First-principles data

•N≡Ga2Al dangling bond with an added H, near the interface of Si₃N₄ on polar-face Al₀.₂₅Ga₀.₇₅N, depth 1.0 Å in the Al₀.₂₅Ga₀.₇₅N, N-polar (0001̄) face against Si₃N₄, interface 2
functional: HSE06
remark: one site in one model; the defect moves or rebonds away from this site; a lower structure may be missing; a form with H as a separate proton is probably lower; not checked against measurements
E_B for H relative to H_i 5.8 Å into Al₀.₂₅Ga₀.₇₅N (E_F at Al₀.₂₅Ga₀.₇₅N VBM, E_B > 0 bound): -1.91 eV

hydroxylated (1̄11) surface of monoclinic HfO₂ with 2.3 terminal OH/nm² and 2.3 bridging OH/nm², band of the O-H stretch of OH bonded to Al and Hf (one mode per cell) at the reacting site after the step O-H* + AlMe3 → O-AlMe2* + CH4, lateral cell size 1.3 nm²
functional: PBEsol
remark: not checked against measurements; the product may have lower forms
IR band intensity per simulation cell (electric field along the surface normal): 0.5 km/mol

W (space group Im3̄m), ordered alloy with Ge substituting for 1 of 16 W atoms, charge-neutral W₁₅Ge cell with Pm-3m symmetry, uniaxial tensile loading along [100], all other stress components relaxed to zero
functional: r2SCAN
ΔV/V_0 at 1% tensile strain: 0.4 %
ΔV/V_0 at 2.5% tensile strain: 1.0 %
ΔV/V_0 at 5% tensile strain: 2.0 %
ΔV/V_0 at 7.5% tensile strain: 2.9 %
ΔV/V_0 at 10% tensile strain: 3.4 %
ΔV/V_0 at 12.5% tensile strain: 3.9 %

reaction Cu(dmap)2* → Cu(dmap)* + dmap* on Al-terminated θ-CuAl2(001) precovered with 3.8 CH3 per nm², 1.83 nm² cell, dmap: 1-dimethylamino-2-propoxide
functional: rev-vdW-DF2
remark: this method missed its lab check on clean surfaces' barriers; the saddle has no imaginary mode on a rigid slab; the surface itself rearranges; the layer rearranges into a higher form than its reference, and a lower one may exist; the search may have missed a lower arrangement of the layer; the clean surface was searched harder than the layer; the clean surface's value is doubtful
transition-state energy relative to that on the clean surface, both referenced to the gas phase: 0.12 eV

rhombohedral InGaZnO₄ (R3m) with Ta substituting for 11.1% of the Ga (1.4×10²¹ dopants per cm³), Ga/Zn layer-ordered crystal, periodic neutral dopants on C_s sites, pristine r2SCAN cell, no SOC
functional: HSE06 on r²SCAN geometries
remark: not checked against measurements; another form is close in energy, and other methods may prefer it
n/N_D: 2

zinc-blende InP, (P_In + Mg_In) complex, charge +1, Cs symmetry, local vibrational mode: the 3rd highest of 12 found about its light atoms
functional: PBEsol at r²SCAN's lattice
remark: further local modes may be missing
harmonic mode frequency ω (64-site supercell, Brillouin zone sampled at one point): 364 1/cm

(101)-oriented alpha-cristobalite SiO₂ with 4.9 Q3 Si-OH surface sites per nm², band of the antisymmetric Ru-C stretch of CH bonded to two C and Ru (mixed with the skeletal bend at CH bonded to two C and Ru; one mode per cell) at the reacting site before the step O-Ru(C5H5)* + HCOOH → O-Ru(O2CH)* + CpH (earlier: RuCp2 binds at O-H and loses Cp as CpH), lateral cell size 1.6 nm²
functional: PBEsol
remark: such values missed their lab check in r2SCAN+rVV10
harmonic vibrational frequency: 483 1/cm

GeO₂/Ge(001), O vacancy (charge 0; 3.5 Å into the amorphous GeO2 from the interface; nearest its centre are Ge at 1.4 Å, Ge at 1.4 Å and O at 2.6 Å) in a stack
functional: PBEsol on HSE06 geometries
remark: atoms' shifts narrowly missed their lab check; one small model of the interface
initial-state O 1s BE with the defect minus that without it, for one atom 3.0 Å from the defect center: 0.10 eV
initial-state Ge 2p BE with the defect minus that without it, for one atom 3.3 Å from the defect center: 0.03 eV
initial-state O 1s BE with the defect minus that without it, for one atom 3.4 Å from the defect center: 0.00 eV
initial-state O 1s BE with the defect minus that without it, for one atom 3.6 Å from the defect center: -0.08 eV
initial-state O 1s BE with the defect minus that without it, for one atom 3.7 Å from the defect center: -0.07 eV
initial-state Ge 2p BE with the defect minus that without it, for one atom 3.7 Å from the defect center: 0.01 eV

reaction Rh(CH₂CHCH₂)(CO)₂* → Rh(CH₂CHCH₂)(CO)* + CO* on Al/Rh-terminated RhAl(110) precovered with 4.0 Al(CH₃) per nm², simulation cell of 1.01 nm² in the surface plane
functional: RPBE//rev-vdW-DF2
remark: this method puts whole depositions too far uphill; an adsorbed state may be short-lived
Δ_rE for separately adsorbed species: -1.13 eV

Al₂O₃ (amorphous, bare surface), C atom (bonded to 3 H and C; one of 2 alike) of intact adsorbed ZnEt2, at a coverage of 0.90/nm²
functional: PBEsol ΔSCF on r²SCAN+rVV10 geometries
remark: its lab check passed, but had no case like this; one small patch, and a learned potential made the glass; at best metastable, as a reacted form is lower; a bond of the surface opens
C 1s BE (vs. E_vac of the adsorbate-free surface, one-point calibration to experiment): 289.71 eV

amorphous indium gallium oxide with an atomic In:Ga ratio of 1:2, O atom (bonded to 2 In and 1 Ga at 1.86 to 2.35 Å), pristine, quenched model 4
functional: r²SCAN with semicore states
remark: such values missed their lab check; a learned potential made the glass
¹⁷O NMR quadrupolar coupling parameter C_Q: 4.20 MHz

clean GaN(101̄0) surface, ordered monolayer of the phosphonic acid C12H11O3P (R-PO(OH)2 → RPO3H* + H*, R = biphenyl-4-yl, H* on a surface anion), areal density 4.06 nm⁻², 2-molecule supercell
functional: BEEF-vdW on rev-vdW-DF2 geometries
remark: this kind of calculation missed its lab check; such changes were mostly too negative; protons moved, so the layer isn't quite the equation's product
change in work function after coating, taken as the vacuum-level step with band bending neglected: 0.29 eV

GaAlAs₂ (P-4m2) doped with silicon to 3.4×10²⁰ cm⁻³ (1.56% of the arsenic sites), ordered alloy, periodically repeated neutral dopants, lattice constants fixed at the undoped r2SCAN values, no SOC
functional: LAK on r²SCAN geometries
remark: not checked against measurements
position of the Γ conduction-band minimum relative to E_c before doping: 0.144 eV
Γ-valley energy relative to the conduction band edge (doped minus undoped): 0.004 eV
energy of the conduction valley at 0.94 along Γ→M above the CBM, undoped host: 0.248 eV
shift on doping of the conduction valley located 0.94 of the way from Γ to M relative to the conduction band minimum: -0.007 eV

wet-etch cleavage of the Si–Sb linkage in SiH₂(OH)–SbH₂ by NH₂O⁻ in aqueous solution, a cluster model for antimony-doped silicon, extra explicit waters: 3, etchant: 1 M, mechanism: associative
functional: PBE0-D3(BJ)/SMD//B3LYP-D4
remark: this method missed its lab check
Gibbs energy of activation at 25 °C taken as the largest increase from the reactants or any preceding minimum: 37.2 kJ mol⁻¹
log10 of the per-bond transition state theory rate in s⁻¹ at 25 °C in 1 M etchant: 6.3

bare CoSi2(111), ending in a Si-Co-Si trilayer, ordered monolayer of the amine C10H6F17N (R-NH2 → RNH2*, R = 1H,1H,2H,2H-perfluorodecyl), areal density 2.73 nm⁻², 1-molecule supercell
functional: r²SCAN+rVV10 on rev-vdW-DF2 geometries
remark: not checked against measurements
reaction energy per molecule relative to the uncoated surface and gas-phase molecules (negative = favorable): -1.90 eV
WF of the uncoated surface: 5.34 eV

gaseous La(SiMe3)Cl2, name: dichloro(trimethylsilyl)lanthanum
functional: ωB97M-V without VV10//ωB97X-D3(BJ)
remark: not checked against measurements
orientationally averaged static electronic polarizability: 22.4 Å³

Cu in place of one Ru atom 4.4 Å below the Ru(10-11) surface
functional: rev-vdW-DF2
h_Cu above the clean-surface top atomic plane: -4.37 angstrom
off-center displacement of Cu: 0.00 angstrom
r(Cu–nearest Ru): 2.65 angstrom
AIM atomic charge q_Cu: 0.07 e
maximal displacement magnitude among host atoms: 0.05 angstrom

Sb at the [001] Σ13 (510) symmetric tilt grain boundary in bcc Mo, 0.76 nm² per solute atom
functional: PBEsol
remark: only its sign in r2SCAN was checked against measurements
Δ(2γ_int) per solute atom in the Rice-Wang model, solute at its most stable site on either fracture surface (negative = embrittling): -2.22 eV

a-InGaZnO (In:Ga:Zn = 1:3:6), O atom (bonded to 2 Ga and 2 Zn; to 2 Ga and 1 Zn without the defect; 3.19 Å from the defect) at interstitial H (charge +1; as a hydroxyl; nearest metals Ga at 2.4 Å, Ga at 2.5 Å, Zn at 2.6 Å, Zn at 2.7 Å and Ga at 2.9 Å)
functional: r2SCAN
remark: such values missed their lab check; a learned potential made the glass
¹⁷O NMR quadrupolar coupling parameter C_Q: -3.20 MHz
quadrupolar asymmetry parameter η_Q: 0.76

Pca2₁ ZrO₂ with Sr on 6.25% and Ta on 12.5% of the cation sites, zero stress, single Zr₂₆Ta₄Sr₂O₆₄ SQS, homogeneous polarization switching via the tetragonal phase
functional: PBEsol
remark: the same calculation in r2SCAN+rVV10 missed its lab check; probably an upper bound; the tetragonal structure is distorted; real films switch at far lower fields
intrinsic coercive field from the maximum slope of the switching path, forward: 9.4 MV/cm
backward-switching intrinsic E_c, from the steepest gradient of the energy–polarization path: 9.1 MV/cm

Al₃Y (space group P6₃/mmc), (V_Al + Nᵢ) complex, in a hole beside the vacant site
functional: r²SCAN + defect scattering theory
remark: not checked against measurements
direction-averaged residual resistivity per atomic percent in the dilute limit: 61.7 μΩ cm per at.%
dilute-limit defect resistivity per at.% for current along a: 80.0 μΩ cm per at.%
Δρ_0,c per at.% in the dilute limit: 24.9 μΩ cm per at.%

Ga_As defect near the Al₂O₃-on-In₀.₅Ga₀.₅As(110) interface, depth 3.1 Å into In₀.₅Ga₀.₅As from interface 1 (top In₀.₅Ga₀.₅As(110)/Al₂O₃ interface), bonded to 2 Ga and 2 In
functional: HSE06
remark: one site in one model; this method missed its lab check
isotropic 69Ga hyperfine parameter at the most spin-polarized atom in charge state -1: -11.9 MHz

MgCl2(10-14), ligand transfer Cl* + BBr3 → Br* + BClBr2, which hands Br to a top Mg atom (originally bonded to 5 Cl), 1.56 nm² cell
functional: RPBE//r²SCAN+rVV10
remark: r2SCAN+rVV10 missed its lab check on barriers; a lower path may exist; the saddle may be that of another motion
energy barrier from the start of the reaction path: 0.91 eV
transition-state energy relative to the separated reactants: 1.18 eV
reverse barrier from the adsorbed products: 1.05 eV
E_a,overall (largest rise from any state to a later one, incl. desorption): 1.18 eV

Si–N bond cleavage by aqueous H₂PO₄⁻ in the silicon nitride cluster model Si(NHSiH₃)₂(NH₂)-NHSiH₃, extra explicit waters: 3, etchant: 1 M, mechanism: associative
functional: PBE0-D3(BJ)/SMD//B3LYP-D4
remark: this method missed its lab check
Gibbs energy ΔG of the post-reactive complex relative to the reactants at infinite separation (25 °C): -24.2 kJ mol⁻¹

a-InGaZnO (In:Ga:Zn = 1:1:2), Ga atom (neighbours O at 1.83, 1.84 and 1.85 Å; H at 1.63 Å; nearest metal Ga at 3.07 Å; 1.63 Å from the defect) at an O vacancy holding one H (charge +1; as H on metal; the missing O was bonded to 1 In, 1 Ga and 2 Zn; nearest metals Ga at 1.8 Å, Zn at 2.2 Å, In at 2.5 Å, Zn at 2.9 Å and Ga at 3.2 Å)
functional: r2SCAN
remark: such values missed their lab check; a learned potential made the glass
NQCC C_Q for Ga-71: 10.9 MHz
quadrupolar asymmetry parameter η_Q: 0.79

O-site N with added H close to the a-Al₂O₃/a-InGaZn₄O₇ interface, 2.2 Å into the a-InGaZn₄O₇ from interface 1
functional: r2SCAN
remark: one site in one model; not checked against measurements
E_bind of H (isolated-atom reference, positive = stable against loss of the atom), same charge 0 with and without the atom: 4.06 eV
binding energy with respect to atomic H (positive = exothermic binding) at E_F = E_V + E_g/2 of amorphous InGaZn₄O₇: 4.06 eV
binding energy with respect to atomic H (positive = exothermic binding) at E_F = E_C of amorphous InGaZn₄O₇: 3.76 eV

H-decorated O vacancy near the interface of amorphous La₂O₃ on amorphous SiO₂, 6.1 Å into the a-La₂O₃ from interface 1
functional: HISS
remark: one site in one model; includes a wider rearrangement of the stack; not checked against measurements
E_bind of H (isolated-atom reference, positive = stable against loss of the atom), same charge +1 with and without the atom: 3.44 eV
binding energy with respect to atomic H (positive = exothermic binding) at E_F = E_C of amorphous La₂O₃: 1.63 eV

ZnTe (F-43m) with I on 3.12% of the Te sites (5.6×10²⁰ cm⁻³), periodic array of neutral dopants, at the undoped r2SCAN+rVV10 lattice, no spin-orbit coupling
functional: r2SCAN
remark: the same calculation in HSE06 missed its lab check; the sampled k-points may miss some valleys
Fermi energy E_F above the valence-band maximum (VBM): 2.439 eV
doping-induced increase in optical bandgap: 0.632 eV
optical effective mass of the conduction electrons: 0.259 m_e
unscreened plasma energy ħω_p: 1.72 eV

a bilayer of GaSe-type GaInS2 (S-In-Ga-S from the bottom) on GaSe-type GaInS2 (S-Ga-In-S from the bottom) sliding from AbbA BccB to AbbA CaaC stacking, sites lettered from the bottom, anions in capitals
functional: rev-vdW-DF2
remark: not checked against measurements
FK-model line energy of a shear stacking boundary: 0.640 eV/nm
Frenkel-Kontorova tensile soliton energy: 1.050 eV/nm
width of a tensile stacking boundary according to the Frenkel-Kontorova model: 6.34 nm

A-type La₂O₃, (Ge_La + Ge_La) complex, charge -1, spin 1/2, about C1 symmetry, nucleus: O with 4 La at 2.30 to 2.56 Å, part of the defect, 3.38 Å from the atom with the most spin
functional: r²SCAN on HSE06 geometries
remark: this charge is never the stable one; in a test radical the isotropic part was over 25% off the all-electron value
Fermi contact hyperfine coupling a_iso of ¹⁷O: -0.31 MHz
anisotropic ¹⁷O hyperfine coupling constant b (A∥ = a + 2b): -0.23 MHz

cubic BAs, (Si_B + Si_B) complex, most stable configuration of each charge state
functional: r2SCAN
remark: the pair may not be bound; not checked against measurements
P_min (q = +2, E_F at VBM), lowest principal value of the elastic dipole tensor P_ij (P > 0 for expansion): 24.1 eV
intermediate principal value of the elastic dipole tensor (positive = expansive) for charge state +2, Fermi level at the VBM: 25.7 eV
elastic dipole tensor, max. principal value (q = +2, E_F at VBM, > 0 for expansion): 25.7 eV

normal Si–Si bond plus one extra F atom near the interface of SiO₂ with Si₀.₇₅Ge₀.₂₅(001) pseudomorphically strained to Si, within Si₀.₇₅Ge₀.₂₅, 1.5 Å from interface no. 1
functional: TASK
remark: one site in one model; shallow levels aren't counted; the passivant doesn't stay bonded at the defect; the defect moves or rebonds away from this site; its depth differs with its charge
preferred charge state in the p-type limit (Fermi level at the Si₀.₇₅Ge₀.₂₅ VBM): 0.00 e
most stable defect charge when the Fermi energy is at the bottom of the Si₀.₇₅Ge₀.₂₅ conduction band: -1 e